DFT results

crystal; space group; system; theory; remark; result
MoO₂Cl surface species on an MoSi₂(112) slab (tetragonal, Si-terminated); -; -; r2SCAN+rVV10//rev-vdW-DF2; "the same calculation in rev-vdW-DF2 missed its lab check on binding energies; the surface itself rearranges"; "Gibbs free energy change on adsorption (harmonic) at 200 °C and 10 Pa -3.70 eV; Gibbs free energy change on adsorption (harmonic) at 300 °C and 10 Pa -3.40 eV; Gibbs free energy change on adsorption (harmonic) at 400 °C and 10 Pa -3.11 eV"
wurtzite GaN; No. 186; phosphorus-hydrogen pair (P_N–Hᵢ), ground-state structure at each charge state q; HSE06; not checked against measurements; "defect level E(+1/-1) − Ev, hydrostatic strain with ΔV/V₀ = -1.5% 2.660 eV; defect level E(+1/-1) − Ev, hydrostatic strain with ΔV/V₀ = +1.5% 2.698 eV; thermodynamic transition level ε(+1/-1) relative to the valence band maximum under -2% biaxial strain in the (001) plane 2.569 eV; thermodynamic transition level ε(+1/-1) relative to the valence band maximum under +2% biaxial strain in the (001) plane 2.636 eV; CTL (+1/-1) from the valence band edge at -1% strain, [100] uniaxial loading, most favourable orientation 2.625 eV; CTL (+1/-1) from the valence band edge at +1% strain, [100] uniaxial loading, most favourable orientation 2.660 eV"
SiGe:Sn (F-43m, N_Sn = 7.3×10²⁰ cm⁻³, 3.12% of Si sites); -; ordered alloy supercell, periodic charge-neutral doping, pristine r2SCAN lattice constants; r2SCAN; not checked against measurements; "average linear lattice expansion if the cell were free to relax 0.304 %; linear lattice strain per unit dopant concentration 4.15 Å3; calculated shift in band-gap energy when only the dopants' lattice strain is included 0.014 eV"
near-interface O vacancy with added NH, for a-Al₂O₃ on a-InGaZn₄O₇; -; at a depth of 0.1 Å in amorphous Al₂O₃ from interface 1; HSE06; "one site in one model; the passivant doesn't stay bonded at the defect; includes a wider rearrangement of the stack; this method missed its lab check"; thermodynamic charge-state transition energy (+2/0) measured from the valence band top of amorphous InGaZn₄O₇ 1.51 eV
Ru; No. 194; interstitial chlorine at the prism-plane ⟨a⟩-type edge dislocation, dislocation with 1/3⟨11-20⟩ Burgers vector on the (1-100) slip plane, line sense along [0001], supercell length 8.5 Å per defect along the line; PBEsol; the same calculation in r2SCAN missed its lab check in other metals; binding energy to the dislocation (positive = attractive) 5.28 eV
amorphous HfO₂ with 6.7 OH/nm²; -; "reaction [C11H19O2]* + HfCp(NMe2)3 → NMe2* + [C11H19O2]Hf(C5H5)(NMe2)2* (HfCp(NMe2)3 = (cyclopentadienyl)tris(dimethylamido)hafnium) at a full inhibitor layer of 2,2,6,6-tetramethyl-3,5-heptanedione (enol) (bound by Hthd + OH* → C11H19O2* + H2O; 1.7 per nm²), less one molecule per cell,, 10 Pa gas pressure, 1.19 nm² cell"; transition-state theory on r2SCAN+rVV10; "not checked against measurements; from a constrained structure, not a true saddle; one patch of a glass that a learned potential made; with estimated vibrations"; "log10 of the first-order pre-exponential factor for reaction of the adsorbed species in s⁻¹ at 250 °C 11.0; log10 of the rate constant from the adsorbed state in s⁻¹ at 250 °C -14.0"
antiparallel PtS₂ homobilayer with the stacking sequence AbC AcB; -; registry given bottom first, anions in caps, symmetric dual-gate FET doping, electronic T = 300 K, frozen ions; r2SCAN+rVV10; not checked against measurements; "fraction of the added charge held by layer 1 from the bottom with the stack doped to 0.3×10¹³ electrons per cm² 0.40; fraction of the added charge held by layer 2 from the bottom with the stack doped to 0.3×10¹³ electrons per cm² 0.60; fraction of the added charge held by layer 1 from the bottom with the stack doped to 1×10¹³ electrons per cm² 0.41; fraction of the added charge held by layer 2 from the bottom with the stack doped to 1×10¹³ electrons per cm² 0.59; fraction of the added charge held by layer 1 from the bottom with the stack doped to 3×10¹³ electrons per cm² 0.42; fraction of the added charge held by layer 2 from the bottom with the stack doped to 3×10¹³ electrons per cm² 0.58"
phosphosilicate glass (PSG) with P:Si = 1:8 (Si₃₂P₄O₇₄ model); -; one He atom; r2SCAN+rVV10; "not checked against measurements; the glass is a bond-switching model"; "solution energy E_sol at the lowest-energy site (gas-phase reference, negative = bound, median over 5 simulation cells) -0.04 eV; median solution energy over 5 cells with zero-point correction (most favourable site in each, relative to the free gas, negative if bound) -0.03 eV"
Si₂H₆(ads) → SiH₃SiH₂(ads) + H(ads) on TiSi₂(111) (C54 phase, Si termination, Si precoverage 8.8 nm⁻²); -; simulation cell of 1.36 nm² in the surface plane; optB88-vdW//rev-vdW-DF2; "the same calculation in rev-vdW-DF2 missed its lab check on clean surfaces' barriers; it binds differently on the clean surface"; transition-state energy relative to that on the clean surface, both referenced to the gas phase 0.93 eV
SiHCH₃(ads) on CoSi₂(110) with Co/Si termination; -; -; optB88-vdW//rev-vdW-DF2; the same calculation in rev-vdW-DF2 missed its lab check; ΔE_form with CH₄, SiH₄ and H₂ gases as the energy reference -0.48 eV
amorphous InGaZnO₄; -; "O atom (bonded to 3 In, 1 Ga and 1 Zn; 3.94 Å from the defect) at an O vacancy (charge +2; the missing O was bonded to 1 In, 1 Ga and 2 Zn; nearest metals Zn at 1.9 Å, Ga at 2.1 Å, Zn at 2.5 Å, In at 3.0 Å and Ga at 3.1 Å)"; LAK on r2SCAN geometries; "such values missed their lab check; a learned potential made the glass"; nuclear quadrupole coupling constant C_Q of ¹⁷O 2.09 MHz
bixbyite In2O3; Ia-3; F on O's site next to interstitial F, charge +1, spin 1/2, about C1 symmetry, nucleus: F with 3 In at 2.12 to 2.28 Å and 1 F at 2.41 Å, part of the defect, 4.31 Å from the atom with the most spin; r2SCAN on HSE06 geometries; in a test radical the isotropic part was over 25% off the all-electron value; "isotropic ¹⁹F hyperfine coupling constant -2.16 MHz; b(¹⁹F) in A∥ = a + 2b 1.31 MHz"
gaseous RuClBr3⁺; -; doublet, cation of: tribromochlororuthenium; r2SCAN-D4//ωB97X-D3(BJ); -; electronic energy difference E(quartet) − E(doublet) 0.16 eV
bare Ir(111); -; "C atom (bonded to H, C and N, and to Ir of the surface; one of 2 alike) of intact adsorbed pyrrole, coverage 0.98 per nm²"; r2SCAN ΔSCF on r2SCAN+rVV10 geometries; its lab check passed, but had no case like this; C 1s binding energy (referenced to the Fermi level, calibrated to one measured line) 285.41 eV
(43-73) twin grain boundary in WC-structured TaN; -; -; r2SCAN; -; "nearest-neighbour N–N spacing (minimum) 2.72 angstrom; d_min(N-Ta) 2.09 angstrom; nearest-neighbour Ta–Ta spacing (minimum) 2.78 angstrom"
amorphous TiO2 with 4.1 OH per nm²; -; "tetrakis(dimethylamido)titanium adsorbed on a full inhibitor layer of aniline (bound by aniline + OH* → C6H6N* + H2O; 2.7 per nm²), 1.46 nm² cell, gas at 10 Pa"; transition-state theory on rev-vdW-DF2//r2SCAN+rVV10; "not checked against measurements; it binds more strongly between the inhibitors; one patch of a glass that a learned potential made; rates may be too high at low temperature; with estimated vibrations"; log10 of the equilibrium fractional coverage of the molecular (non-dissociated) precursor state at 250 °C, ignoring its reactions -5.8
SiH₃ surface species on an WSi₂(112) slab (tetragonal, Si-terminated); -; -; r2SCAN+rVV10//rev-vdW-DF2; "the same calculation in rev-vdW-DF2 missed its lab check; some starts fell apart, so it may be short-lived"; ΔE_form (ref. SiH₄(g) and H₂(g)) -0.90 eV
the gas-phase ion-pair formation e⁻ + TiCpF → TiF⁺ + Cp⁻ + e⁻; -; -; CCSD(T)//ωB97X-D3(BJ); not checked against measurements; thermodynamic energy threshold E_thr at 0 K 9.81 eV
gas-phase dissociation HfCl2(OMe) → HfCl(OMe) + Cl; -; -; CCSD(T)//ωB97X-D3(BJ); "not checked against measurements; the spin-orbit correction may lower a closed shell slightly too much"; 0 K bond dissociation energy 4.98 eV
2-atom Pd cluster on CH₃-covered Si(111) with full coverage of one CH₃ on each top-layer Si atom; -; most stable structure located, not reacted with the substrate; rev-vdW-DF2; "the same calculation in r2SCAN+rVV10 missed its lab check; may include a change of the surface itself; an atom lies within the surface; includes the cost of raising sunken adatoms to the surface; a much lower form may have been missed; rests on an intact structure that is metastable against reacting with the surface; a lower structure may have been missed; the heaped form may be barely stable, or a saddle"; "binding energy per atom relative to isolated adatoms (positive = bound) -1.48 eV; reaction energy for cluster(N) → cluster(N−1) + isolated adatom, all adsorbed -2.96 eV"
formation of Mo(OH)N* from MoO(NH)* on the Mo/N-terminated (001) surface of β-Mo₂N; -; -; RPBE//rev-vdW-DF2; this method puts whole depositions too far uphill; reaction energy with each species adsorbed separately 0.79 eV
gaseous BMe2Et; -; name: ethyldimethylborane; r2SCAN-D4//ωB97X-D3(BJ); -; IP_ad 8.98 eV
hcp Zn; No. 194; -; r2SCAN; not checked against measurements; "a-axis Drude plasma energy squared 73.5 eV²; cc component of the squared intraband plasma frequency, (ħω_p,cc)² 108 eV²"
α-Al₂O₃; -; vacancy-vacancy pair (Vac_Al–Vac_O), ground-state structure at each charge state q; DD-r2SCAN; not checked against measurements; "relaxation volume at charge +1, Fermi level at the top of the valence band 4.5 Å3; defect relaxation volume in charge state +1 at EF = E_CBM 12.6 Å3"